Simulation summary

Within PBE, Ba$_2$GdSbO$_6$ double perovskite is found to have a density of 6.87 g cm⁻³, a ΔE vs. competing phases of -88 meV/atom and a cohesive energy E$_c$ of 5.51 eV atom⁻¹. Measurements on it find a density of 7.054 g/cm³.
Within PBEsol, Y2MgAl3 (R-3m) is found to have a density of 3.74 g cm⁻³ and a density of states at the Fermi level of 0.68 per eV per atom.
Lu$_2$MgPt$_3$ (P6$_3$/mmc) (spin-unpolarized) was studied in r2SCAN, where its density equals 14.53 g cm⁻³, its cohesive energy E$_c$ equals 5.69 eV atom⁻¹ and its density of states at the Fermi level equals 0.41 per eV per atom.
MgTeO$_3$ (P6$_3$mc) was studied in PBE, where its density equals 4.32 g cm⁻³, its ΔE vs. competing phases equals 25 meV/atom and its cohesive energy E$_c$ equals 4.37 eV atom⁻¹.